DFT results

## beta-Si3N4 (space group P63/m), C on Si's site next to O on N's site, charge 0, spin 1/2, on the N site with 3 Si at a mean 1.73 Å, about Cs symmetry, nucleus: Si with 4 N at 1.73 to 1.74 Å, 4.68 Å from the atom with the most spin, mean of 2 alike
r2SCAN on HSE06 geometries results
remark: the isotropic part lacks core polarization
Si-29 contact hyperfine constant: -5.15 MHz
²⁹Si anisotropic HFCC A_aniso (A∥ = A_iso + 2A_aniso): 0.13 MHz

## diamond cubic Si, Mn_Si defect, charge +1, spin 1, about Td symmetry, nucleus: Si with 4 Si at 2.35 to 2.36 Å, 3.88 Å from the atom with the most spin, mean of 12 alike
PBEsol on HSE06 geometries results
remark: may be spin-contaminated; the isotropic part lacks core polarization
Si-29 contact hyperfine constant: -6.16 MHz
²⁹Si anisotropic HFCC A_aniso (A∥ = A_iso + 2A_aniso): 0.24 MHz

## zinc-blende SiC, (O_C–V_C) defect complex, 3C polytype, charge +1, spin 1/2, about Cs symmetry, nucleus: Si with 4 C at 1.88 to 1.89 Å, 3.05 Å from the atom with the most spin, mean of 2 alike
DFT-HSE06 results
remark: the isotropic part lacks core polarization
Si-29 contact hyperfine constant: -16.5 MHz
²⁹Si anisotropic HFCC A_aniso (A∥ = A_iso + 2A_aniso): -2.39 MHz